{"compound": "AgNCO", "space_group": "R3m", "method": "DD-RSH-CAM", "calculated smallest direct gap [eV]": 5.268}
{"compound": "CuAsN2", "space_group": "I-42d", "method": "HSE06", "calculated smallest direct gap [eV]": 1.664, "hole effective mass mh* harmonically averaged over directions [m_e]": 1.644}
{"compound": "aluminum gallium tin oxide Al2Ga2SnO8", "space_group": "C2/m", "method": "evGW0@r2SCAN", "calculated smallest direct gap [eV]": 5.617}
{"compound": "Ga2Al2BAs5", "space_group": "R3m", "method": "PBEsol", "remark": "doubtful: the gap is so narrow that the bands may be crossed or inverted", "calculated smallest direct gap [eV]": 0.130}
{"compound": "potassium tin fluoride K2SnF6", "space_group": "P-3m1", "method": "vdW-DF-cx", "calculated smallest direct gap [eV]": 4.835}
{"compound": "Ga4Al2P3As3", "space_group": "Pm", "system": "+3.6% uniaxial strain along [100], other dimensions held", "method": "LDA", "calculated smallest direct gap [eV]": 0.820}
{"compound": "C2Cl2FNS", "space_group": "P212121", "system": "+2.4% (001) biaxial strain", "method": "r2SCAN+rVV10", "calculated smallest direct gap [eV]": 3.971}
{"compound": "calcium tin titanium oxide CaSnTi2O6", "space_group": "P4mm", "method": "r2SCAN0", "calculated smallest direct gap [eV]": 4.426}